rVV10 predicts that WTiMo2S8 (P-6m2) has a formation energy of -1.0 eV/atom.
HSE06 hybrid DFT predicts that SrCaAl4Pt2Pb2 (Amm2) has a formation energy of -0.7 eV/atom.
DFT (PBEsol) predicts that Ni3W (P6_3/mmc) has a formation energy of -0.1 eV/atom.
HSE06 hybrid DFT gives GaTi2Zn (P4/mmm) a formation energy of -0.4 eV/atom.
DFT-LDA gives BaCaF6Sr (Imm2) (remark: doubtful: it includes the strain energy of another functional's geometry) a formation energy of -4.1 eV/atom.
DFT-LDA predicts that Sc2Se3 (R-3c) has a formation energy of -1.7 eV/atom.
r2SCAN+D3(BJ)-ATM gives AsGa2In2Sb3 (Pmm2) a formation energy of -0.2 eV/atom.
HSE06 hybrid DFT gives CsLiS2Zn (I-4m2) (remark: doubtful: it includes the strain energy of another functional's geometry) a formation energy of -1.3 eV/atom.
mBEEF predicts that Ta2Ti2GeSi (P4mm) has a formation energy of -0.5 eV/atom.
r2SCAN meta-GGA predicts that NiSiZn (Pmmm) has a formation energy of -0.2 eV/atom.
DFT-LDA predicts that CaCu2GaGe (I4mm) has a formation energy of -0.4 eV/atom.
DFT (PBEsol) gives La2Au (Immm) a formation energy of -0.4 eV/atom.
HSE06 hybrid DFT predicts that C6Ta5Ti (P-3m1) (remark: doubtful: it includes the strain energy of another functional's geometry) has a formation energy of -0.8 eV/atom.
SCAN+rVV10 predicts that Cs2TaF4 (Fmmm) has a formation energy of -2.3 eV/atom.
rev-vdW-DF2 gives AlAs5Ga2In2 (R3m) a formation energy of -0.3 eV/atom.
DFT-LDA gives AsIr2SbSe2 (P2_1) (remark: doubtful: it includes the strain energy of another functional's geometry) a formation energy of -0.5 eV/atom.